Simulation summary

DFT-PBEsol predicts that triclinic K₈TiPbO₈ (space group P1) has a formation energy referenced to the P1̄ phases of K₄PbO₄ and K₄TiO₄ of 4.328 meV per atom.